[r2SCAN ΔSCF] sapphire (alumina), Mg–Hf defect pair (Mg_Al–Hf_Al), charge 0, atom: O with 2 Al at 1.81 to 1.91 Å, 1 Hf at 1.95 Å and 1 Mg at 2.14 Å, 2.0 Å from the defect (remark: such values missed their lab check): ΔBE(O 1s) vs. defect-free bulk = -0.04 eV, O 1s initial-state CLS vs. defect-free bulk = 0.15 eV, final-state contribution to the O 1s core-level shift relative to the perfect crystal = -0.19 eV
[r2SCAN ΔSCF] monoclinic ZrO2 [P21/c], Cl on O's site next to Ta on Zr's site, charge -2, on the O site with 3 Zr at 2.05 to 2.16 Å, atom: O with 3 Zr at 2.04 to 2.34 Å and 1 Ta at 2.18 Å, 2.2 Å from the defect (remark: such values missed their lab check): O 1s binding energy shift with respect to the corresponding site in the pristine bulk = -0.70 eV, ΔEB(O 1s) relative to the perfect-crystal O site average = -0.48 eV, O 1s initial-state CLS vs. the equivalent site in defect-free bulk = -0.46 eV, final-state contribution to the O 1s core-level shift relative to the same site in the perfect crystal = -0.24 eV
[PBEsol ΔSCF on r2SCAN+rVV10 geometries] clean β-Si3N4(10-10) surface, O atom (bonded to O, and to Si of the surface; one of 2 alike) of intact adsorbed O3, areal coverage of 0.76 per square nanometer (remark: not checked against measurements; a bond of the surface opens; less sure, as electrons probably drifted into a level that the hole pulls down): O 1s core-electron binding energy shift (ΔCEBE) relative to O bound to O in an isolated O3 molecule = -3.41 eV
[r2SCAN ΔSCF] a-InGaO (In:Ga = 1:1), O atom (neighbours Ga at 1.83 Å (which has 4 O), In at 2.06 Å (5 O), In at 2.26 Å (5 O); 3.36 Å from the defect) at an O vacancy with one H 3.7 Å away (charge -1; as H on metal; the missing O was bonded to 1 In and 2 Ga; the metals nearest to the vacant site are In at 1.5 Å, In at 2.0 Å, In at 2.4 Å, In at 3.3 Å and Ga at 3.3 Å) (remark: not checked against measurements; a learned potential made the glass; it may ionize in a larger cell; metals trap two of the electrons, and in HSE06 such forms are almost never as stable as charge +1; without the cell's charged background, about 0.2 eV higher per unit of positive charge): O 1s chemical shift in binding energy, referenced to the average of all O sites in the defect-free film = -0.37 eV
[r2SCAN ΔSCF] non-crystalline In–Ga–Zn oxide with [In]:[Ga]:[Zn] = 3:2:1, O atom (of a hydroxyl; neighbours Ga at 1.93 Å (which has 4 O), In at 2.33 Å (6 O), In at 2.60 Å (6 O); H at 0.973 Å; 0.97 Å from the defect) at interstitial H (charge +1; as a hydroxyl; nearest metals Ga at 2.4 Å, Zn at 2.7 Å, In at 2.7 Å, Ga at 2.8 Å and In at 3.2 Å) (remark: a learned potential made the glass; without the cell's charged background, about 0.2 eV higher per unit of positive charge): O 1s chemical shift in binding energy, referenced to the average of all O sites in the defect-free film = 2.18 eV
[PBEsol ΔSCF on r2SCAN+rVV10 geometries] hydroxylated (0001) surface of hexagonal La2O3 with 10.0 OH groups per nm², surface O atom (bonded to H and 3 La, and to Hf of the adsorbate; donating an H bond to O; 0.1 Å below the adsorbate-free surface's top heavy atom) beside the adsorbed product of the step O-Hf(NMe2)3* + H2O → O-Hf(NMe2)2(OH)* + HNMe2 (earlier: Hf(NMe2)4 binds at O-H and loses NMe2 as HNMe2), areal coverage of 0.83 per square nanometer (remark: its lab check passed, but had no case like this; one of several forms of this termination; the surface is metastable, as it has a lower form; the substrate's O line converged slowly; the product may have lower forms; a little less sure, as it converged slowly): O 1s CLS relative to the substrate component = 1.89 eV
[PBEsol ΔSCF on HSE06 geometries] HfO2/SiO2 on Si0.5Ge0.5(001) strained to Si, O atom (bonded to 2 Si at 1.60 Å with an angle of 158°; 4.2 Å from the defect's centre; 3.0 Å into the amorphous SiO2 from the SiO2/HfO2 interface nearest the channel's upper face) at a Si dangling bond (backed by two Si and one Ge) with added F (charge 0; 0.2 Å into the amorphous SiO2 from the Si0.5Ge0.5/SiO2 interface at the channel's upper face) in a stack (remark: atoms' shifts narrowly missed their lab check; one small model of the interface; the alloy is an ordered stand-in): ΔBE of O 1s (reference: mean line inside the a-SiO2 on top of the channel, defect absent) = -0.10 eV, initial-state ΔEB of O 1s relative to the mean line in amorphous SiO2 on the channel's upper surface without the defect = -0.24 eV, ΔEFS(O 1s) relative to the mean line in defect-free amorphous SiO2 on the channel's upper face = 0.14 eV
[r2SCAN ΔSCF on r2SCAN+rVV10 geometries] clean Rh(111) surface, O atom (in Cl2MoO; bonded to Mo, and to Rh of the surface) of reacted MoOCl4 (split into Cl2MoO (on Rh) and 2 × Cl (on Rh)), areal coverage of 1.01 per square nanometer (remark: not checked against measurements; other products may be lower): ΔBE(O 1s) vs. O bonded to Mo in MoOCl4(g) (adsorbate-free surface work function Φ added) = -3.74 eV, O 1s BE shift, initial-state part (adsorbate-free surface WF added, reference: O bonded to Mo in gas-phase MoOCl4) = -1.03 eV, O 1s BE shift due to final-state effects, referenced to O bound to Mo in MoOCl4 vapor (WF of the adsorbate-free surface added to the BE) = -2.71 eV
[LAK ΔSCF on r2SCAN geometries] amorphous Ga-Zn oxide (Ga:Zn = 2:1), O atom (neighbours Ga at 1.82 Å (which has 4 O), Ga at 1.83 Å (4 O), Zn at 2.02 Å (4 O); 2.28 Å from the defect) at an O vacancy (charge +2; the missing O was bonded to 3 Ga; nearest metals Ga at 2.3 Å, Ga at 2.4 Å, Ga at 2.7 Å, Zn at 2.9 Å and Ga at 3.1 Å) (remark: not checked against measurements; a learned potential made the glass; includes a lasting rearrangement of the glass; without the cell's charged background, about 0.2 eV higher per unit of positive charge): O 1s chemical shift in binding energy, referenced to the average of all O sites in the defect-free film = 0.55 eV
[PBEsol ΔSCF on r2SCAN+rVV10 geometries] wurtzite ZnO(10-10) fluorinated to 11.9 F/nm², O atom (bonded to H and C; donating an H bond to O) of intact adsorbed acetic acid, areal coverage of 0.75 per square nanometer (remark: not checked against measurements; the surface is metastable, as it has a lower form): change in oxygen 1s binding energy from that of oxygen bonded to hydrogen and carbon in AcOH vapor = -0.90 eV
[LAK ΔSCF on r2SCAN geometries] non-crystalline In–Ga–Zn oxide with [In]:[Ga]:[Zn] = 2:3:1, O atom (neighbours Ga at 1.85 Å (which has 5 O), In at 2.09 Å (4 O), In at 2.12 Å (6 O); 3.87 Å from the defect) at interstitial H (charge -1; as H on metal; nearest metals Ga at 1.6 Å, In at 2.0 Å, Zn at 3.0 Å, Ga at 3.1 Å and In at 3.5 Å) (remark: not checked against measurements; a learned potential made the glass; usually not the lowest form at this charge; includes a lasting rearrangement of the glass; without the cell's charged background, about 0.2 eV higher per unit of positive charge): O 1s chemical shift in binding energy, referenced to the average of all O sites in the defect-free film = -0.70 eV
[r2SCAN ΔSCF] m-HfO2(010) between Mo(110) electrodes, O atom (bonded to 4 Hf at 2.10 to 2.33 Å; 2.4 Å from the defect's centre; 4.1 Å into the monoclinic HfO2(010) from the electrode's outer plane) at H on O's site (1.8 Å into the monoclinic HfO2(010) from the electrode's outer plane) in a stack (remark: atoms' shifts narrowly missed their lab check; one small model of the interface; atoms move off their sites): O 1s core-level shift (CLS) referenced to the same atom in the defect-free cell = -0.13 eV
[LAK ΔSCF on r2SCAN geometries] non-crystalline In–Ga–Zn oxide with [In]:[Ga]:[Zn] = 5:1:3, O atom (neighbours In at 2.08 Å (which has 5 O), In at 2.09 Å (5 O), Zn at 2.13 Å (3 O), In at 2.45 Å (6 O); 3.12 Å from the defect) at an O vacancy holding two H (charge 0; as two H on metals; the missing O was bonded to 2 In and 2 Zn; nearest metals In at 2.1 Å, Zn at 2.3 Å, In at 2.4 Å, Zn at 2.6 Å and Zn at 3.7 Å) (remark: not checked against measurements; a learned potential made the glass): O 1s chemical shift in binding energy, referenced to the average of all O sites in the defect-free film = 0.26 eV
[r2SCAN ΔSCF on HSE06 geometries] SiO2 on (001)-oriented Si, added O atom (bonded to 2 Si at 1.64 to 1.65 Å with an angle of 136°; 0.7 Å into the Si from the interface) at a Si dangling bond (backed by three Si, a model of the Pb1 centre) with added O (charge 0; spin moment 1 μB; 0.6 Å into the Si from the interface) in a stack (remark: atoms' shifts narrowly missed their lab check; one small model of the interface; the mean of any spin-split line; the defect has rebonded away from its first site; includes this model's interface dipole): EB − ⟨EB⟩ for O 1s (average taken inside the amorphous SiO2 without the defect) = -1.62 eV
[r2SCAN ΔSCF on HSE06 geometries] amorphous HfO2 on an amorphous InGaZn4O7 substrate, O atom (bonded to 1 Si at 1.70 Å, 1 Ga at 1.99 Å and 1 In at 2.14 Å; bonded to the added Si; 3.3 Å into the amorphous InGaZn4O7 from the interface) at Si on Zn's site with added H (charge +3; 3.7 Å into the amorphous InGaZn4O7 from the interface) in a stack (remark: atoms' shifts narrowly missed their lab check; one small model of the interface; includes a wider rearrangement of the stack): O 1s core-level shift (CLS) referenced to the same atom in the defect-free cell = 2.08 eV
[PBEsol ΔSCF on HSE06 geometries] amorphous Al2O3 on an amorphous SiO2 substrate, O atom (bonded to 1 Si at 1.61 Å and 1 Al at 1.75 Å with an angle of 118°; 2.4 Å from the defect's centre; 0.4 Å into the amorphous SiO2 from the interface) at an O vacancy with added H (charge -1; 1.4 Å into the amorphous Al2O3 from the interface) in a stack (remark: atoms' shifts narrowly missed their lab check; one small model of the interface; includes a wider rearrangement of the stack): O 1s core-level shift (CLS) referenced to the same atom in the defect-free cell = -0.51 eV, contribution of initial-state effects to the oxygen 1s XPS shift compared with the same atom without the defect = -0.48 eV, O 1s chemical shift due to final-state effects, relative to the same atom in the defect-free system = -0.03 eV
[r2SCAN ΔSCF on HSE06 geometries] amorphous ZrO2 on an amorphous Al2O3 substrate, O atom (bonded to 3 Zr at 2.04 to 2.21 Å; 2.0 Å from the defect's centre; 1.0 Å into the amorphous ZrO2 from the interface) at an O vacancy (charge +1; spin moment 1 μB; 1.8 Å into the amorphous ZrO2 from the interface) in a stack (remark: atoms' shifts narrowly missed their lab check; one small model of the interface; the mean of any spin-split line): EB − ⟨EB⟩ for O 1s (average taken inside the amorphous ZrO2 without the defect) = 0.47 eV
[HSE06 ΔSCF] SiO2 film on (1-100)-oriented 4H-SiC, O atom (bonded to 1 C at 1.26 Å and 1 Si at 1.74 Å with an angle of 134°; bonded to the added C; 1.2 Å into the amorphous SiO2 from the interface) at interstitial C (charge 0; 1.1 Å into the amorphous SiO2 from the interface) in a stack (remark: atoms' shifts narrowly missed their lab check; one small model of the interface): O 1s core-level shift (CLS) referenced to the same atom in the defect-free cell = 1.87 eV
[HSE06 ΔSCF on r2SCAN geometries] monoclinic HfO2 [P21/c], Si on Hf's site next to Si on Hf's site, charge -2, atom: O with 1 Si at 1.66 Å and 2 Hf at 2.30 to 2.39 Å, 1.7 Å from the defect (remark: such values missed their lab check): O 1s binding energy shift with respect to the corresponding site in the pristine bulk = -0.57 eV, ΔEB(O 1s) relative to the perfect-crystal O site average = -0.31 eV
[HSE06 ΔSCF on r2SCAN geometries] a-GaZnO (Ga:Zn = 1:5), O atom (neighbours Ga at 1.92 Å (which has 3 O), Zn at 1.92 Å (4 O), Zn at 2.11 Å (4 O), Zn at 2.16 Å (5 O); 2.72 Å from the defect) at an O vacancy holding one H (charge -1; as H on metal; the missing O was bonded to 1 Ga and 2 Zn; nearest metals Ga at 1.5 Å, Zn at 1.5 Å, Zn at 1.9 Å, Zn at 3.1 Å and Zn at 3.2 Å) (remark: not checked against measurements; a learned potential made the glass; it may ionize in a larger cell; metals trap two of the electrons, and in HSE06 such forms are almost never as stable as charge +1; without the cell's charged background, about 0.2 eV higher per unit of positive charge): O 1s chemical shift in binding energy, referenced to the average of all O sites in the defect-free film = -0.48 eV
[r2SCAN ΔSCF on HSE06 geometries] HfO2/SiO2 on Si(110), O atom (bonded to 3 Hf at 2.01 to 2.04 Å; 2.2 Å from the defect's centre; 1.3 Å into the amorphous HfO2 from the SiO2/HfO2 interface nearest the channel's upper face) at an O vacancy (charge 0; 0.6 Å into the amorphous SiO2 from the SiO2/HfO2 interface nearest the channel's upper face) in a stack (remark: atoms' shifts narrowly missed their lab check; one small model of the interface): O 1s core-level shift (CLS) referenced to the same atom in the defect-free cell = 0.25 eV
[HSE06 ΔSCF on r2SCAN+rVV10 geometries] Ge(111), with one H on each top Ge atom, O atom (in ClMoO2; bonded to Mo; one of 2 alike) of the adsorbed product of the step Ge-H* + MoO2Cl2 → Ge-MoO2Cl* + HCl, coverage 0.80 per nm² (remark: not checked against measurements; the product may have lower forms; less sure, as electrons probably drifted into a level that the hole pulls down): O 1s core-electron binding energy shift (ΔCEBE) relative to O bound to Mo in an isolated MoO2Cl2 molecule = -3.17 eV
[HSE06 ΔSCF] orthorhombic Hf0.5Zr0.5O2(100) film on an amorphous SiO2 substrate, O atom (bonded to 2 Zr at 2.08 to 2.41 Å and 2 Hf at 2.16 to 2.30 Å; 2.3 Å from the defect's centre; 5.2 Å into the orthorhombic Hf0.5Zr0.5O2 from the interface) at an O vacancy (charge +2; 4.5 Å into the orthorhombic Hf0.5Zr0.5O2 from the interface) in a stack (remark: atoms' shifts narrowly missed their lab check; one small model of the interface; the alloy is an ordered stand-in; includes a wider rearrangement of the stack): O 1s core-level shift (CLS) referenced to the same atom in the defect-free cell = 0.48 eV
[r2SCAN ΔSCF] a-InGaO (In:Ga = 1:2), O atom (of a hydroxyl; neighbours Ga at 2.10 Å (which has 5 O), In at 2.18 Å (5 O), In at 2.32 Å (6 O); H at 0.976 Å; 0.98 Å from the defect) at interstitial H (charge -1; as a hydroxyl; nearest metals Ga at 2.5 Å, Ga at 2.6 Å, In at 2.6 Å, Ga at 2.8 Å and In at 2.8 Å) (remark: a learned potential made the glass; metals trap two of the electrons, and in HSE06 such forms are almost never as stable as charge +1; includes a lasting rearrangement of the glass; without the cell's charged background, about 0.2 eV higher per unit of positive charge): O 1s chemical shift in binding energy, referenced to the average of all O sites in the defect-free film = 1.56 eV
[HSE06 ΔSCF on r2SCAN geometries] ordered Hf0.5Zr0.5O2 [Pc, no. 7], N–Ga defect pair (N_O–Ga_Hf), polar orthorhombic phase, Hf and Zr in alternate (001) planes, charge +2, on the O site with 2 Hf at 2.12 to 2.24 Å and 2 Zr at 2.15 to 2.26 Å, atom: O with 1 N at 1.47 Å, 1 Hf at 2.25 Å and 2 Zr at 2.26 to 2.30 Å, 1.5 Å from the defect (remark: such values missed their lab check): O 1s binding energy shift with respect to the corresponding site in the pristine bulk = 2.28 eV, ΔEB(O 1s) relative to the perfect-crystal O site average = 2.51 eV
[PBEsol ΔSCF on r2SCAN geometries] Ti3AlC(001)/a-HfO2/Ti3AlC(001) stack, O atom (bonded to 4 Hf at 2.04 to 2.56 Å; 3.2 Å from the defect's centre; 4.5 Å into the amorphous HfO2 from the electrode's outer plane) at F on O's site (1.8 Å into the amorphous HfO2 from the electrode's outer plane) in a stack (remark: atoms' shifts narrowly missed their lab check; one small model of the interface; the stack's own moments are left out): O 1s core-level shift (CLS) referenced to the same atom in the defect-free cell = 0.15 eV, contribution of initial-state effects to the oxygen 1s XPS shift compared with the same atom without the defect = 0.21 eV, O 1s chemical shift due to final-state effects, relative to the same atom in the defect-free system = -0.06 eV
[HSE06 ΔSCF] amorphous Al2O3 on an amorphous In3GaZn2O8 substrate, O atom (bonded to 1 H at 0.98 Å, 1 Zn at 2.00 Å and 2 In at 2.11 to 2.50 Å; bonded to the added H; 6.6 Å into the amorphous In3GaZn2O8 from the other interface) at W on In's site with added H (charge +4; 7.1 Å into the amorphous In3GaZn2O8 from the interface) in a stack (remark: atoms' shifts narrowly missed their lab check; one small model of the interface; includes a wider rearrangement of the stack): EB − ⟨EB⟩ for O 1s (average taken inside the amorphous In3GaZn2O8 without the defect) = 2.65 eV
[PBEsol ΔSCF on r2SCAN+rVV10 geometries] clean Cu(100) surface, O atom (in CO; bonded to C) of the adsorbed product of the step CoCp(CO)2 → Co(C5H5)(CO)* + CO*, areal coverage of 0.99 per square nanometer (remark: not checked against measurements; the product may have lower forms): ΔEB(O 1s) + Φ(adsorbate-free surface), relative to gaseous (C5H5)Co(CO)2, O bonded to C = -3.17 eV
[r2SCAN ΔSCF on HSE06 geometries] SiO2 on Si0.5Ge0.5(001) biaxially strained to the Si lattice constant, O atom (bonded to 2 Si at 1.61 Å with an angle of 148°; 3.3 Å from the defect's centre; 0.8 Å into the amorphous SiO2 from the interface) at a Si dangling bond (backed by two Si and one Ge, a model of the Pb1 centre) (charge 0; spin moment 1 μB; 1.0 Å into the Si0.5Ge0.5 from the interface) in a stack (remark: atoms' shifts narrowly missed their lab check; one small model of the interface; the alloy is an ordered stand-in; the mean of any spin-split line): O 1s core-level shift (CLS) referenced to the same atom in the defect-free cell = -0.06 eV
[LAK ΔSCF on r2SCAN geometries] amorphous In2O3 (a-In2O3), O atom (neighbours In at 2.07 Å (which has 4 O), In at 2.11 Å (5 O), In at 2.14 Å (5 O); 2.1 Å from the defect) at an O vacancy (charge +2; the missing O was bonded to 4 In; nearest metals In at 2.2 Å, In at 2.6 Å, In at 2.7 Å, In at 2.8 Å and In at 3.6 Å) (remark: not checked against measurements; a learned potential made the glass; includes a lasting rearrangement of the glass; without the cell's charged background, about 0.2 eV higher per unit of positive charge): O 1s chemical shift in binding energy, referenced to the average of all O sites in the defect-free film = 0.60 eV
[HSE06 ΔSCF on r2SCAN geometries] amorphous Ga2O3 (a-Ga2O3), O atom (neighbours Ga at 1.82 Å (which has 4 O), Ga at 1.86 Å (4 O), Ga at 1.95 Å (6 O); 3.97 Å from the defect) at interstitial H (charge -1; as H on metal; nearest metals Ga at 1.5 Å, Ga at 2.5 Å, Ga at 2.8 Å, Ga at 3.2 Å and Ga at 3.4 Å) (remark: not checked against measurements; a learned potential made the glass; usually not the lowest form at this charge; without the cell's charged background, about 0.2 eV higher per unit of positive charge): O 1s chemical shift in binding energy, referenced to the average of all O sites in the defect-free film = -0.56 eV
[PBEsol ΔSCF on HSE06 geometries] SiO2/GaN stack with interfaces on the polar GaN faces, O atom (bonded to 2 Si at 1.61 Å with an angle of 173°; 3.1 Å from the defect's centre; 2.5 Å into the amorphous SiO2 from the interface at the Ga face (0001) of GaN) at a Ga dangling bond (backed by three N) with added F (charge 0; at the interface at the Ga face (0001) of GaN) in a stack (remark: atoms' shifts narrowly missed their lab check; one small model of the interface): O 1s core-level shift (CLS) referenced to the same atom in the defect-free cell = -0.15 eV, contribution of initial-state effects to the oxygen 1s XPS shift compared with the same atom without the defect = -0.21 eV, O 1s chemical shift due to final-state effects, relative to the same atom in the defect-free system = 0.06 eV